{"formula": "alpha-quartz silica", "case": "Cu in an interstitial position next to Zr incorporated on the Si sublattice, charge 0, spin 1/2, about C1 symmetry, nucleus: Cu with 3 O at 2.13 to 2.44 Å and 1 Zr at 2.61 Å, part of the defect and with the most spin", "xc": "PBEsol on HSE06 geometries", "remark": "not checked against measurements; this charge is never the stable one", "CQ(⁶³Cu) [MHz]": 8.22}
{"formula": "isolated Mg adatom on Au(111) at an A step (square microfacet)", "xc": "transition-state theory on RPBE with r2SCAN+rVV10's prefactor", "remark": "the same calculation in r2SCAN+rVV10 missed its lab check on barriers; the adatom is metastable, as it's lower once it enters or rearranges the surface; only a scale, as the barrier is under 3 kT", "terrace diffusion hop rate per path at 100 °C [s⁻¹]": 1.5e+11, "terrace diffusion hop rate per path at 250 °C [s⁻¹]": 3.2e+11, "terrace diffusion hop rate per path at 400 °C [s⁻¹]": 4.8e+11}
{"formula": "amorphous indium gallium zinc oxide with an atomic ratio of In:Ga:Zn = 1:3:2", "case": "O atom (bonded to 2 Ga and 1 Zn; 3.47 Å from the defect) at interstitial H (charge -1; as a hydroxyl; nearest metals Ga at 2.4 Å, Zn at 2.4 Å, In at 2.7 Å, Ga at 3.0 Å and Ga at 3.0 Å)", "xc": "LAK on r2SCAN geometries", "remark": "such values missed their lab check; a learned potential made the glass; metals trap two of the electrons, and in HSE06 such forms are almost never as stable as charge +1", "¹⁷O NMR quadrupolar coupling parameter C_Q [MHz]": 5.74}
{"formula": "one Cl atom on free-standing monolayer h-BN with a single B vacancy whose 3 rim atoms are replaced by O", "case": "where it lands", "xc": "rev-vdW-DF2 on r2SCAN+rVV10 geometries", "net spin magnetic moment μs [Bohr magnetons]": 1}
{"formula": "layered Ruddlesden-Popper perovskite Ca4Ti3O10", "case": "(001)-oriented film under 0% biaxial strain, space group P21/c, axes of the ideal Ruddlesden-Popper cell with a ≤ b, single domain, 0 K, constant strain", "xc": "r2SCAN+rVV10 with PBEsol's Born charges and ε∞", "remark": "this method missed its lab check; the Ruddlesden-Popper cell can't hold tilts that may lower it", "effective out-of-plane k value over ±1 MV/cm": 34.0, "field-induced polarization perpendicular to the film at 1 MV/cm [μC/cm2]": 2.92, "stored energy density U (E = 1 MV/cm, out of plane) [J/cm³]": 1.46}
{"formula": "Ag (silver)", "sg": "Fm-3m", "case": "free-standing (111) nanofilm (thickness 1.19 nm), thickness: 5 atomic layers, top-side adsorbate: ordered O at 6.9 atoms/nm², temperature: 300 K, transport direction: [1-21]", "xc": "DFT (r2SCAN)", "remark": "not checked against measurements; magnetic here, unlike the bulk, perhaps spuriously", "ballistic electrical conductance per unit width with a rigid -0.2 eV shift of the Fermi level [G₀/nm]": 9.23, "ballistic electrical conductance per unit width with a rigid -0.1 eV shift of the Fermi level [G₀/nm]": 9.76, "ballistic electrical conductance per unit width with a rigid +0.1 eV shift of the Fermi level [G₀/nm]": 10.6, "ballistic electrical conductance per unit width with a rigid +0.2 eV shift of the Fermi level [G₀/nm]": 10.3}
{"formula": "N_O point defect close to the interface of amorphous Al2O3 on amorphous InGaZnO4", "case": "mixed In/Zn coordination (2 In, 2 Zn), 1.8 Å inside a-InGaZnO4 from interface 2", "xc": "hybrid DFT (HSE06)", "remark": "one site in one model; a metastable level; this method missed its lab check", "(0/-1) charge transition level above the VBM of amorphous Al2O3 [eV]": 1.49, "Ec − E(0/-1), amorphous Al2O3 [eV]": 3.94}
{"formula": "gaseous RhCl2", "case": "name: rhodium dichloride", "xc": "G0W0@ωB97X-D3(BJ)//ωB97X-D3(BJ)", "remark": "not checked against measurements", "vertical ionization energy from occupied level 1 (counted from the HOMO, degenerate levels as one) [eV]": 10.4, "vertical ionization energy from occupied level 2 (counted from the HOMO, degenerate levels as one) [eV]": 10.9, "vertical ionization energy from occupied level 3 (counted from the HOMO, degenerate levels as one) [eV]": 10.9, "vertical ionization energy from occupied level 4 (counted from the HOMO, degenerate levels as one) [eV]": 11.6, "vertical ionization energy from occupied level 5 (counted from the HOMO, degenerate levels as one) [eV]": 12.1, "vertical ionization energy from occupied level 6 (counted from the HOMO, degenerate levels as one) [eV]": 12.3}
{"formula": "amorphous In-Ga oxide (In:Ga = 1:2)", "case": "O atom (neighbours Ga at 1.80 Å (which has 4 O), Ga at 1.83 Å (4 O), In at 2.22 Å (4 O); 3.0 Å from the defect) at an O vacancy (charge 0; the missing O was bonded to 1 In and 3 Ga; nearest metals In at 1.8 Å, Ga at 1.9 Å, Ga at 2.3 Å, Ga at 2.3 Å and Ga at 3.2 Å), 1 eV broadening, energy scale calibrated to ZnO's measured peak", "xc": "LAK with a full core hole on r2SCAN geometries", "remark": "not checked against measurements; a learned potential made the glass", "oxygen K-edge photoabsorption cross section at peak 1 of 4 [Mb]": 0.83, "O K-edge XANES peak height (absolute cross section, 2nd of 4 peaks) [Mb]": 0.98, "O K-edge XANES intensity at the top of peak 3 of 4 (as a cross section) [Mb]": 0.51, "O K-edge XAS intensity at the top of peak 4 of 4 (as a cross section) [Mb]": 0.42}
{"formula": "reaction SiH3N(CH3)2* → N(CH3)2* + SiH3* on Si-terminated IrSi(011) (axes b < a < c) precovered with 2.5 CH2CHCH2 per nm²", "case": "simulation cell of 1.57 nm² in the surface plane", "xc": "optB88-vdW//rev-vdW-DF2", "remark": "the same calculation in rev-vdW-DF2 missed its lab check on clean surfaces' barriers; the layer rearranges into a higher form than its reference, and a lower one may exist; it may split as it lands; the path may rise further; only an estimate, as no saddle converged", "activation energy (Ea) relative to the adsorbed reactant state [eV]": 0.29}
{"formula": "diamond cubic silicon", "sg": "Fd-3m", "case": "Cr in an interstitial position next to an In substitutional, charge +1, spin 2, about Cs symmetry, nucleus: Si with 4 Si at 2.32 to 2.42 Å and 1 Cr at 2.52 Å, 2.52 Å from the atom with the most spin, mean of 2 alike", "xc": "PBEsol on HSE06 geometries", "∫(ρ↑ − ρ↓) dV over the atom's Voronoi cell [electrons]": 0.095}
{"formula": "the aqueous cleavage of the Si-Si bond of SiH2-SiH2 in the ring SiH2(SiH2)5 (a cluster model of amorphous silicon) by F⁻", "case": "3 further explicit waters, etchant at 1 mol/L, associative path", "xc": "ωB97M-V/C-PCM//B3LYP-D4", "remark": "this method missed its lab check", "Gibbs energy change ΔG for forming the prereaction complex from the separated reactants at 25 °C [kJ mol⁻¹]": 39.4, "G_rel of the 1st TS (forming Si–F bond, 25 °C, zero at separated reactants) [kJ mol⁻¹]": 53.4, "Gibbs free energy at 25 °C of adduct intermediate Int1 referenced to the infinitely separated reactants [kJ mol⁻¹]": 48.6, "ΔG(separated reactants → Int2) at 25 °C, with the bond cleaved and a new substituent on the central atom [kJ mol⁻¹]": 73.8, "relative Gibbs energy of IM3 at 25 °C (bond broken, new group bound to the center, separated reactants = 0) [kJ mol⁻¹]": 73.1, "ΔG(isolated reactants → H-transfer TS4) at 25 °C [kJ mol⁻¹]": 85.1}
{"formula": "amorphous indium gallium zinc oxide with an atomic ratio of In:Ga:Zn = 10:1:1", "case": "In atom (with a share of the trapped electrons; neighbours O at 2.09, 2.10, 2.10 and 2.32 Å; nearest metal In at 3.02 Å; 2.13 Å from the defect) at an O vacancy holding one H (charge -1; as H on metal; the missing O was bonded to 2 In and 1 Ga; nearest metals In at 1.6 Å, In at 2.1 Å, Ga at 2.4 Å, Zn at 3.6 Å and In at 3.9 Å)", "xc": "LAK on r2SCAN geometries", "remark": "such values missed their lab check, which had only other elements; a learned potential made the glass; it may ionize in a larger cell; metals trap two of the electrons, and in HSE06 such forms are almost never as stable as charge +1", "¹¹⁵In C_Q [MHz]": 113, "η (EFG)": 0.77}
{"formula": "ligand-exchange pathway from GeH3CH3 + Al(CH3)3 to GeH2(CH3)2 + AlH(CH3)2 in the gas phase", "xc": "ωB97X-D3(BJ)", "length of the new germanium–carbon bond in the first reaction product [Å]": 1.95, "Ge–C Mayer bond order in the first product (new bond)": 1.05, "Hirshfeld charge of Ge in the first product [e]": 0.32, "length of the new aluminum–hydrogen bond in the second reaction product [Å]": 1.59, "MBO(Al–H) for the new bond in the second product": 0.94, "Hirshfeld charge at the Al center of the second product [e]": 0.55}
{"formula": "wurtzite aluminum nitride", "case": "Sc incorporated on the Al sublattice next to Mg incorporated on the Al sublattice, charge -1, atom: Sc with 4 N at 2.00 to 2.09 Å, part of the defect", "xc": "DFT (r2SCAN)", "QTAIM atomic charge of Sc in the ground state [e]": 1.83}
{"formula": "bare α-Al2O3(0001) treated so that O is replaced by 2 F (10.2 per nm²)", "case": "recoil ejection of AlF from the surface, one trajectory at a recoil energy of 19.17 eV, collective outward-normal kick to AlF including bridging ligands, 1 Al-O, 3 Al-F and 1 F-Al surface bonds, Al 2.74 Å below the highest atom, 1.37 nm² cell, 0 K, departing species defined as the kicked atoms and any ligands hanging on them, excluding any that split off", "xc": "r2SCAN molecular dynamics", "restoring force on the departing fragment at 72.32 fs [eV/Å]": 3.98, "restoring force on the departing fragment at 113.93 fs [eV/Å]": -0.24, "restoring force on the departing fragment at 163.69 fs [eV/Å]": -4.07, "restoring force on the departing fragment at 218.76 fs [eV/Å]": 2.13, "restoring force on the departing fragment at 293.63 fs [eV/Å]": 0.14}
{"formula": "gaseous Cr(CO)5", "case": "name: pentacarbonylchromium", "xc": "binary-encounter-Bethe (BEB) theory on G0W0 levels//ωB97X-D3(BJ)", "remark": "not checked against measurements", "total electron-impact ionization cross section at 50 eV [Å²]": 16.8, "total electron-impact ionization cross section at 70 eV [Å²]": 18.8, "total electron-impact ionization cross section at 100 eV [Å²]": 19.3, "total electron-impact ionization cross section at 200 eV [Å²]": 16.7, "total electron-impact ionization cross section at 500 eV [Å²]": 10.5, "total electron-impact ionization cross section at 1000 eV [Å²]": 6.56}
{"formula": "Mo-for-Si substitution at the (113) twin boundary of C54-TiSi2", "case": "coverage of 1.4 solute atoms per nm², with c the longest axis and a the shortest", "xc": "DFT (PBEsol)", "remark": "not checked against measurements", "segregation energy relative to the equivalent site in bulk TiSi2 (negative if bound), most stable site [eV]": -1.86}
{"formula": "Re diffusion along the coincidence interface between Mo (110) and the Ti-terminated (111) face of TiN", "case": "14:13 heterointerface supercell, azimuthal angle 0.8°, misfit strain of 0.2% and -2.7% accommodated in TiN", "xc": "DFT (PBEsol)", "remark": "the same calculation in r2SCAN missed its lab check; an idealized interface", "migration energy of the Re–vacancy pair on Mo sites along [-111] [eV]": 1.39, "migration energy of the Re–vacancy pair on Mo sites along [1-12] [eV]": 1.39}
{"formula": "adsorbed RhCl(PF3) on Rh(100)", "xc": "rev-vdW-DF2", "Bader net charge Q_ads [e]": -0.31, "work-function difference between the surface with and without the adsorbate, one adsorbate per 1.16 nm² [eV]": 0.21, "highest-frequency harmonic mode of the adsorbate [cm-1]": 814}
{"formula": "germanium-I", "case": "Mn in an interstitial position, at the measured lattice, charge +2, spin 5/2, about Td symmetry, nucleus: Ge with 4 Ge at 2.45 to 2.53 Å and 1 Mn at 2.88 Å, 2.88 Å from the atom with the most spin, mean of 6 alike", "xc": "hybrid DFT (HSE06)", "∫(ρ↑ − ρ↓) dV over the atom's Voronoi cell [electrons]": 0.027, "s-orbital spin population in the atom's PAW sphere [electrons]": 0.003, "net p-electron spin within the atom's projector augmented-wave sphere [electrons]": 0.011, "d-projected spin magnetization within the atom's PAW sphere [electrons]": 0.001}
{"formula": "amorphous InGaZnO4 slab bearing 6.9 OH per square nanometer of surface", "case": "band of the O-H stretch of OH bonded to Ga (one mode per cell) at the reacting site after the step O-HfCl3* + H2O → O-HfCl2(OH)* + HCl (earlier: HfCl4 binds at O-H and loses Cl as HCl), lateral cell size 1.2 nm²", "xc": "rev-vdW-DF2", "remark": "such values missed their lab check in r2SCAN+rVV10; one small patch, and a learned potential made the glass; other bonds also changed, which the equation doesn't show; the product may have lower forms", "ω_harm [cm-1]": 3678}
{"formula": "GaAs (110) surface, otherwise clean", "case": "reaction CH3* + H* → CH4(g) (recombinative desorption) at two bonded surface atoms (Ga-CH3 and N-H), 1.35 nm² slab cell", "xc": "r2SCAN+rVV10", "ZPE correction to the barrier [eV]": -0.15, "zero-point energy correction to the reaction energy to the separated products [eV]": -0.07}
{"formula": "zinc blende ZnS", "sg": "F-43m", "case": "Sc incorporated on the Zn sublattice, charge +1, atom: S with 3 Zn at 2.38 Å and 1 Sc at 2.44 Å, 2.4 Å from the defect", "xc": "PBEsol ΔSCF on r2SCAN geometries", "remark": "such values missed their lab check, which had only other elements", "S 2p core-electron binding energy shift (ΔCEBE) relative to the pristine lattice [eV]": 0.43}
{"formula": "amorphous ternary oxide containing indium and zinc in a mole ratio of 1 to 1", "case": "O atom (bonded to 4 In at 2.12 to 2.45 Å), pristine structure from quench run 5", "xc": "HSE06 on r2SCAN geometries", "remark": "such values missed their lab check; a learned potential made the glass", "¹⁷O NMR quadrupolar coupling parameter C_Q [MHz]": -1.68}
{"formula": "diamond(100)-(2×1), with one H on each dimer atom, after replacing 4.0 H per nm² by Br", "case": "reaction H(surface) + 1/2 Br2(g) → Br(surface) + 1/2 H2(g), lateral cell area of 1.01 nm²", "xc": "HSE06//r2SCAN+rVV10", "remark": "r2SCAN+rVV10 missed its lab check on metals", "mean energy change of the reaction on going from zero to this coverage [eV]": 0.35}
{"formula": "Hf (hafnium)", "sg": "P63/mmc", "case": "F in an interstitial position, energetically preferred site, F with 6 neighboring Hf, referenced to F2 gas", "xc": "r2SCAN+rVV10 on rescaled r2SCAN geometries", "remark": "not checked against measurements", "energy of solution ΔE_sol (ZPE not included) [eV]": -4.02, "heat of solution with the ZPE correction calculated in r2SCAN [eV]": -4.01}
{"formula": "pristine Ta(110)", "case": "ordered monolayer of the carboxylic acid C9H18O2 (R-COOH → RCOO* + ½ H2, R = octyl), grafting density 3.72 molecules/nm², 2 per simulation cell", "xc": "rev-vdW-DF2", "remark": "a carboxylate has bent over, and binds through its carbon too", "number of tail bonds in the gauche conformation [per cell]": 0}
{"formula": "Al4Sb3As", "sg": "P-43m", "case": "interstitial C, an ordered alloy", "xc": "G0W0@r2SCAN + r2SCAN+rVV10 relaxation energies", "remark": "a lower state may be missing; spin-orbit coupling matters here, and is left out; a charge may not be stable; not converged with the cell's size; not checked against measurements", "E(0/−) - E_VBM [eV]": 1.14, "E(−/2−) - E_VBM [eV]": 1.24}
{"formula": "two-layer stack of CdI2-type ZnBr2 atop SnSe2 in antiparallel AbC AcB order", "case": "stacking order: bottom → top, anions: uppercase, in-plane lattices: strained to match", "xc": "rev-vdW-DF2", "remark": "not checked against measurements", "potential step (top vacuum minus bottom vacuum) [mV]": 127.9, "ω_shear (rigid layers) [cm-1]": 14.3, "rigid-layer breathing mode frequency [cm-1]": 27.5}
{"formula": "complex of Ta(CH3)2Cl3 with Al(CH3)Cl2 formed when Ta(CH3)3Cl2 and AlCl3 exchange ligands in the gas phase", "case": "singlet state", "xc": "ωB97X-D3(BJ)", "scissile Ta–C bond distance [Å]": 4.69, "Mayer bond index of the Ta-C bond that the reaction cleaves": 0.00, "scissile Al–Cl bond distance [Å]": 4.41, "Mayer bond index of the Al-Cl bond that the reaction cleaves": 0.00, "Ta–Cl distance (bond formed in the reaction) [Å]": 2.29, "Mayer bond index of the Ta-Cl bond that the reaction creates": 1.24}
{"formula": "m-zirconia", "case": "Ge incorporated on the Zr sublattice next to Al incorporated on the Zr sublattice, charge -1, atom: Al with 6 O at 1.88 to 2.23 Å, part of the defect", "xc": "HSE06 ΔSCF on r2SCAN geometries", "remark": "such values missed their lab check, which had only other elements", "ΔEB(Al 2p) relative to Al_Zr (q = -1) [eV]": -0.30}